DFT results

| Crystal | Symmetry | Case | Theory | Remark | Result |
|---|---|---|---|---|---|
| tetragonal KSb$_4$F$_{13}$ (110) surface | I-4 | half a layer of K termination above F, from the bulk band edges | r2SCAN | - | electron affinity 2.2 eV |
| monoclinic Ag$_2$In$_2$SeS$_3$ (001) surface | C2 | S termination above In, from the bulk band edges | r2SCAN+rVV10 | - | electron affinity 5.3 eV |
| tetragonal PrOBr (praseodymium oxybromide) | P4/nmm | Br interstitial (Br$_\text{i}$) | r2SCAN+rVV10 with HSE06 band edges | 4f levels left out | (0/1-) CTL above the VBM 2.14 eV; (0/1-) CTL below the CBM 3.39 eV |
| β-niobium oxynitride (100) surface | - | O termination above Nb, from the bulk band edges | r2SCAN | - | electron affinity 5.2 eV |
| LaMnSbO6 | P312 | (0001) surface, ending in half a plane of La over 3 O | r2SCAN+U | - | out-of-plane displacement of outer lanthanum atoms (positive away from the slab centre) -0.58 Å |
| tetragonal CaNiZnSi$_2$ (101) surface | I-4m2 | half a layer of Ca termination above Ni | r2SCAN | - | vacuum work function 2.8 eV |
| tetragonal ZrVSi (101) surface | P4/nmm | V termination above 2 Si | r2SCAN | - | vacuum work function 3.9 eV |
| Fe$_{0.75}$Zn$_{0.25}$Cr$_2$O$_4$ | Fd-3m | chemically disordered alloy | r2SCAN+U | - | average volume per atom 11 Å³ per atom |
| monoclinic AgAuTeSe$_3$ | P2$_1$/m | substitutional F impurity at the Se site (F$_\text{Se}$), 2e (0.4, 0.25, 0.35), under optimal growth conditions for forming this defect | r2SCAN+rVV10 with HSE06 band edges | - | formation energy at the VBM for charge state +1 1.82 eV; formation energy at the VBM for charge state 0 1.89 eV; formation energy at the VBM for charge state -1 2.24 eV |
| wurtzite AlN | P63mc | interstitial H next to interstitial H | PBE0 | - | association energy for (H$_\text{i}$-H$_\text{i}$)$^{2+}$ from H$_\text{i}^{1+}$ + H$_\text{i}^{1+}$ (positive = bound) -0.28 eV; association energy for (H$_\text{i}$-H$_\text{i}$)$^{0}$ from H$_\text{i}^{1-}$ + H$_\text{i}^{1+}$ (positive = bound) 1.60 eV; association energy for (H$_\text{i}$-H$_\text{i}$)$^{2-}$ from H$_\text{i}^{1-}$ + H$_\text{i}^{1-}$ (positive = bound) -0.36 eV |
| monoclinic Zn$_2$Si$_2$SbAs$_3$ | C2 | substitutional O impurity at the Sb site (O$_\text{Sb}$) | r2SCAN with HSE06 band edges | - | zero-phonon line (ZPL) for electron capture at q = 0 0.78 eV; relaxation energy E$_{rel}$ (electron capture, initial charge 0) 0.94 eV |
| monoclinic Ca$_2$Cu$_2$Al$_3$ (20-1) surface | C2/m | 2 Ca termination above Al | r2SCAN | - | vacuum work function 3.2 eV |
| Hf2N2Se | P63/mmc | Hf vacancy, in the growth that favours it most | r2SCAN with HSE06 band edges | - | formation energy (E$_F$ = E$_g$/2) 5.42 eV |
| monoclinic Ag$_3$SiF$_7$ (010) surface | Cm | Ag termination above 2 F | r2SCAN | - | out-of-plane displacement of outer silver atoms (positive away from the slab centre) -0.88 Å |
| trigonal RbNaZn$_2$P$_2$ | P-3m1 | substitutional C impurity at the P site (C$_\text{P}$) | r2SCAN with HSE06 band edges | - | emission linewidth at 300 K for electron capture by the 0 charge state 0.31 eV |
| orthorhombic Ba$_2$AsSe$_3$Br | Pnma | substitutional O impurity at the Br site (O$_\text{Br}$) | r2SCAN+rVV10 with HSE06 band edges | further charges may be stable | number of unpaired electrons (q = 0) 1; number of unpaired electrons (q = -1) 0.00 |
| triclinic Lu$_4$Zr$_3$O$_{12}$ | P1 | antisite Zr on the Lu sublattice (Zr$_\text{Lu}$), 1a site (0.09, 0.55, 0.25), most favorable growth conditions for the defect | r2SCAN with HSE06 band edges | further charges may be stable | formation energy (E$_F$ = E$_g$/2) -1.50 eV |
| zircon-type ZrSiO$_4$ | - | Sn interstitial migration, net charge +4 | r2SCAN | In r2SCAN a form with the displaced host atom further from the guest, or the host further rearranged, lies up to 0.6 eV below the lowest compact form | E$_{mig}$ along [0 0 1] 0.63 eV; upper limit of the migration energy for three-dimensional diffusion 1.39 eV |
| orthorhombic Sr$_5$In$_2$P$_6$ (010) surface | Pbam | half a layer of Sr termination above Sr and P, from the bulk band edges | r2SCAN+rVV10 | - | IP 2.5 eV |
| monoclinic CuAlTeSe | Cc | substitutional Si impurity at the Al site (Si$_\text{Al}$) | r2SCAN with HSE06 band edges | - | full width at half maximum of the emission band at 300 K for hole capture at charge 0 0.31 eV |
| molybdenum trioxide-II | P2$_1$/m | substitutional F impurity at the O site (F$_\text{O}$), Wyck. 2e, frac. coords [0.6, 0.25, 0.18] | r2SCAN+rVV10 with HSE06 band edges | further charges may be stable | number of unpaired electrons (q = +1) 0.00; number of unpaired electrons (q = 0) 1 |
| olivine-type Mg$_2$GeS$_4$ | - | substitutional Fe impurity at the Mg site (Fe$_\text{Mg}$), site at 0 0 0, multiplicity 4, Wyckoff letter a | r2SCAN with HSE06 band edges | - | zero-phonon line (ZPL) for electron capture at q = +1 2.31 eV; relaxation energy E$_{rel}$ (electron capture, initial charge +1) 0.30 eV; mean phonon energy E$_{ph}$ for capture of an electron by the +1 charge state 39 meV; Huang–Rhys factor S (lower bound, electron capture, q = +1) 7.5; classical energy barrier to non-radiative electron capture by the defect in charge state +1 3.41 eV; emission maximum assuming radiative electron capture by a center of charge +1 2.01 eV |
| rhombohedral RbTbS$_2$ (10-14) surface | R-3m | S termination above RbTb | r2SCAN+rVV10 | 4f levels left out | mean tensile surface stress (τ$_{11}$ + τ$_{22}$)/2 0.6 N/m |
| cubic rubidium selenide (111) surface | - | Rb termination above Se | r2SCAN+rVV10 | - | out-of-plane displacement of outer rubidium atoms (positive away from the slab centre) 0.00 Å |
| tetragonal EuIF | P4/nmm | - | HSE06 | - | calculated monolayer band gap 3.44 eV |
| monoclinic V$_3$S$_4$ (trivanadium tetrasulfide) | C2/m | (100) face, half a layer of V termination above S | r2SCAN | - | out-of-plane displacement of outer vanadium atoms (positive away from the slab centre) -0.32 Å |
| hexagonal CsMnI$_3$ (cesium manganese iodide) | P6$_3$/mmc | (10-10) face, CsI termination above 2 I | r2SCAN+U+rVV10 | - | out-of-plane displacement of outer iodine atoms (positive away from the slab centre) 0.02 Å; out-of-plane displacement of outer cesium atoms (positive away from the slab centre) -0.39 Å |
| tetragonal Ba$_2$OTe | P4/nmm | vacancy on the O sublattice (V$_\text{O}$) | r2SCAN+rVV10 with HSE06 band edges | further charges may be stable | no-phonon line energy for hole trapping by the defect in charge state +1 1.56 eV; relaxation energy for hole capture in charge state +1 0.40 eV; avg. phonon energy (h⁺ capture at q = +1) 27 meV; lower-bound Huang-Rhys factor for capture of a hole by the defect with charge +1 15.0; classical energy barrier for hole capture by multiphonon emission at charge +1 0.84 eV; peak emission energy E$_{em}$ for hole capture at charge +1 (if radiative) 1.16 eV |
| triclinic ZnGa$_3$ON$_3$ | P1 | - | r2SCAN with HSE06 band edges | - | p-type pinning level above the valence band edge 2.16 eV; n-type doping limit below the CBM 0.10 eV |
| orthorhombic CdZnO$_2$ (100) surface | Pna2$_1$ | CdZnO termination above O, from the bulk band edges | HSE06 | - | electron affinity 5.0 eV |
| monoclinic Cu$_2$HgGeSeS$_3$ | Cm | substitutional Al impurity at the Ge site (Al$_\text{Ge}$), at the chemical potential limit most favorable to the defect | r2SCAN with HSE06 band edges | - | formation energy (E$_F$ = E$_g$/2) 0.63 eV |
| anti-ThCr2Si2-type Gd$_2$BiO$_2$ | - | - | r2SCAN | - | total magnetic moment per atom 0.0 μB/atom |